HSE06, with r2SCAN's spin-orbit correction predicts that BiCuTe2 [Pnma, #62] has a calculated band gap energy E_g of the photodiode material of 0.49 eV.

HSE06, without spin-orbit coupling predicts that Na2O8Si3Zn [P21, #4] (wavelength: 193, thickness: 2000, diameter: 80, bias: 5, gap: HSE06, bands: semilocal, hole mobility: 0.27) (remark: with an input set by hand) has a calculated band gap energy E_g of the photodiode material of 5.86 eV.

HSE06, with r2SCAN's spin-orbit correction gives Mg5CdS6 [P31m] (wavelength: 355, thickness: 2000, diameter: 80, bias: 5, gap: HSE06, bands: semilocal) a calculated band gap energy E_g of the photodiode material of 4.05 eV.

HSE06, with r2SCAN's spin-orbit correction predicts that Au2BaGeS4 [I222, #23] has a calculated band gap energy E_g of the photodiode material of 1.49 eV.